According to r2SCAN meta-GGA, Zn2SnGeN4 in I-4 has a mean atoms-in-molecules (AIM) charge on Zn of 1.11 e, a mean atoms-in-molecules (AIM) charge on Sn of 2.02 e, a mean atoms-in-molecules (AIM) charge on Ge of 2.05 e and a mean atoms-in-molecules (AIM) charge on N of -1.57 e.
According to r2SCAN meta-GGA, MgLaB3O7 in Cmme has a mean atoms-in-molecules (AIM) charge on La of 2.26 e, a mean atoms-in-molecules (AIM) charge on Mg of 1.76 e, a mean atoms-in-molecules (AIM) charge on B of 2.43 e and a mean atoms-in-molecules (AIM) charge on O of -1.61 e.
At the r2SCAN meta-GGA level, RhV2Ge in P21/m shows a mean atoms-in-molecules (AIM) charge on V of 0.80 e, a mean atoms-in-molecules (AIM) charge on Rh of -1.08 e and a mean atoms-in-molecules (AIM) charge on Ge of -0.52 e.
At the r2SCAN meta-GGA level, Y3Sc3Ni in C2/m shows a mean atoms-in-molecules (AIM) charge on Y of 0.80 e, a mean atoms-in-molecules (AIM) charge on Sc of 0.26 e and a mean atoms-in-molecules (AIM) charge on Ni of -3.00 e.
At the r2SCAN meta-GGA level, CoFeSc6 in I4/mmm shows a mean atoms-in-molecules (AIM) charge on Sc of 0.72 e, a mean atoms-in-molecules (AIM) charge on Fe of -2.20 e and a mean atoms-in-molecules (AIM) charge on Co of -2.14 e.
At the r²SCAN+rVV10 level, C4H3N5 in P21/c shows a mean atoms-in-molecules (AIM) charge on C of 0.67 e, a mean atoms-in-molecules (AIM) charge on H of 0.14 e and a mean atoms-in-molecules (AIM) charge on N of -0.62 e.
At the r2SCAN meta-GGA level, AlIrTi in P63/mmc shows a mean atoms-in-molecules (AIM) charge on Ti of 1.34 e, a mean atoms-in-molecules (AIM) charge on Ir of -3.15 e and a mean atoms-in-molecules (AIM) charge on Al of 1.80 e.
According to r2SCAN meta-GGA, PdTi6C4 in Cmcm has a mean atoms-in-molecules (AIM) charge on Ti of 1.60 e, a mean atoms-in-molecules (AIM) charge on Pd of -1.79 e and a mean atoms-in-molecules (AIM) charge on C of -1.95 e.
According to r2SCAN meta-GGA, Ga2FeHf in Pnma has a mean atoms-in-molecules (AIM) charge on Hf of 1.36 e, a mean atoms-in-molecules (AIM) charge on Fe of -0.29 e and a mean atoms-in-molecules (AIM) charge on Ga of -0.53 e.
According to r2SCAN meta-GGA, Rh2NiLu3 in P4/mmm has a mean atoms-in-molecules (AIM) charge on Lu of 1.50 e, a mean atoms-in-molecules (AIM) charge on Ni of -1.36 e and a mean atoms-in-molecules (AIM) charge on Rh of -1.57 e.
At the r2SCAN meta-GGA level, AgCO2 in P21/c shows a mean atoms-in-molecules (AIM) charge on Ag of 0.70 e, a mean atoms-in-molecules (AIM) charge on C of 1.74 e and a mean atoms-in-molecules (AIM) charge on O of -1.22 e.
At the r²SCAN+rVV10 level, Ca8AsP3I4 in R-3m shows a mean atoms-in-molecules (AIM) charge on Ca of 1.45 e, a mean atoms-in-molecules (AIM) charge on As of -2.02 e, a mean atoms-in-molecules (AIM) charge on P of -2.06 e and a mean atoms-in-molecules (AIM) charge on I of -0.86 e.
According to r2SCAN meta-GGA, Na3Ba7Pt2 in Cmmm has a mean atoms-in-molecules (AIM) charge on Na of -0.44 e, a mean atoms-in-molecules (AIM) charge on Ba of 0.77 e and a mean atoms-in-molecules (AIM) charge on Pt of -2.05 e.
At the r2SCAN meta-GGA level, Y3ReB7 in Cmcm shows a mean atoms-in-molecules (AIM) charge on Y of 1.67 e, a mean atoms-in-molecules (AIM) charge on Re of 0.26 e and a mean atoms-in-molecules (AIM) charge on B of -0.75 e.
According to r2SCAN meta-GGA, GaCd2CuS4 in Cm has a mean atoms-in-molecules (AIM) charge on Cu of 0.55 e, a mean atoms-in-molecules (AIM) charge on Cd of 0.91 e, a mean atoms-in-molecules (AIM) charge on Ga of 1.29 e and a mean atoms-in-molecules (AIM) charge on S of -0.91 e.
According to r2SCAN meta-GGA, ordered LiTa0.75Nb0.25O3 in R3 has a mean atoms-in-molecules (AIM) charge on Li of 0.91 e, a mean atoms-in-molecules (AIM) charge on Ta of 3.03 e, a mean atoms-in-molecules (AIM) charge on Nb of 2.90 e and a mean atoms-in-molecules (AIM) charge on O of -1.30 e.
At the r²SCAN+U+rVV10 level, CrFr2I4 in I4/mmm shows a mean atoms-in-molecules (AIM) charge on Fr of 0.83 e, a mean atoms-in-molecules (AIM) charge on Cr of 1.10 e and a mean atoms-in-molecules (AIM) charge on I of -0.69 e.
At the r2SCAN meta-GGA level, Mg6Ca in Pnma shows a mean atoms-in-molecules (AIM) charge on Ca of 1.30 e.
At the r2SCAN meta-GGA level, WCe3N6 in Cmc21 shows a mean atoms-in-molecules (AIM) charge on Ce of 2.12 e, a mean atoms-in-molecules (AIM) charge on W of 2.35 e and a mean atoms-in-molecules (AIM) charge on N of -1.45 e.
At the r2SCAN meta-GGA level, Zn3Cu2Ba in P6/mmm shows a mean atoms-in-molecules (AIM) charge on Ba of 1.12 e, a mean atoms-in-molecules (AIM) charge on Cu of -0.34 e and a mean atoms-in-molecules (AIM) charge on Zn of -0.15 e.
According to r2SCAN meta-GGA, In3Nb4Zr2C3 in C2/c has a mean atoms-in-molecules (AIM) charge on Zr of 1.59 e, a mean atoms-in-molecules (AIM) charge on Nb of 1.19 e, a mean atoms-in-molecules (AIM) charge on In of -0.67 e and a mean atoms-in-molecules (AIM) charge on C of -1.97 e.
According to r2SCAN meta-GGA, AgPtPuO6 in P-31c has a mean atoms-in-molecules (AIM) charge on Ag of 0.94 e, a mean atoms-in-molecules (AIM) charge on Pt of 1.63 e, a mean atoms-in-molecules (AIM) charge on Pu of 2.66 e and a mean atoms-in-molecules (AIM) charge on O of -0.87 e.
At the r²SCAN+U level, quadruple perovskite Mn4Cu3GdO12 shows a mean atoms-in-molecules (AIM) charge on Gd of 2.17 e, a mean atoms-in-molecules (AIM) charge on Cu of 1.22 e, a mean atoms-in-molecules (AIM) charge on Mn of 1.97 e and a mean atoms-in-molecules (AIM) charge on O of -1.14 e.
According to r2SCAN meta-GGA, brownmillerite barium indium oxide has a mean atoms-in-molecules (AIM) charge on Ba of 1.56 e, a mean atoms-in-molecules (AIM) charge on In of 1.84 e and a mean atoms-in-molecules (AIM) charge on O of -1.36 e.
According to r2SCAN meta-GGA, Ga2AgY3 in P4/mmm has a mean atoms-in-molecules (AIM) charge on Y of 1.51 e, a mean atoms-in-molecules (AIM) charge on Ag of -1.45 e and a mean atoms-in-molecules (AIM) charge on Ga of -1.54 e.
According to r2SCAN meta-GGA, Ca4NF5 in Immm has a mean atoms-in-molecules (AIM) charge on Ca of 1.57 e, a mean atoms-in-molecules (AIM) charge on N of -2.00 e and a mean atoms-in-molecules (AIM) charge on F of -0.86 e.
At the r2SCAN meta-GGA level, Au2Pt7Sr3 in R-3m shows a mean atoms-in-molecules (AIM) charge on Sr of 1.43 e, a mean atoms-in-molecules (AIM) charge on Pt of -0.53 e and a mean atoms-in-molecules (AIM) charge on Au of -0.28 e.
At the r2SCAN meta-GGA level, BaCu9Ge4 in I4/mcm shows a mean atoms-in-molecules (AIM) charge on Ba of 1.24 e, a mean atoms-in-molecules (AIM) charge on Cu of -0.04 e and a mean atoms-in-molecules (AIM) charge on Ge of -0.23 e.
According to r2SCAN meta-GGA, Ba3Pb2B3O9Br in C2221 has a mean atoms-in-molecules (AIM) charge on Ba of 1.63 e, a mean atoms-in-molecules (AIM) charge on Pb of 1.35 e, a mean atoms-in-molecules (AIM) charge on B of 2.39 e, a mean atoms-in-molecules (AIM) charge on O of -1.56 e and a mean atoms-in-molecules (AIM) charge on Br of -0.75 e.
According to r²SCAN+rVV10, NpPb2Li3Se6 in C2/m has a mean atoms-in-molecules (AIM) charge on Li of 0.90 e, a mean atoms-in-molecules (AIM) charge on Pb of 0.95 e, a mean atoms-in-molecules (AIM) charge on Np of 1.89 e and a mean atoms-in-molecules (AIM) charge on Se of -1.08 e.
According to r2SCAN meta-GGA, Zn11Y in I41/amd has a mean atoms-in-molecules (AIM) charge on Y of 1.66 e and a mean atoms-in-molecules (AIM) charge on Zn of -0.15 e.
At the r²SCAN+U level, Fe3Ba5F19 in I4/m shows a mean atoms-in-molecules (AIM) charge on Ba of 1.75 e, a mean atoms-in-molecules (AIM) charge on Fe of 2.13 e and a mean atoms-in-molecules (AIM) charge on F of -0.80 e.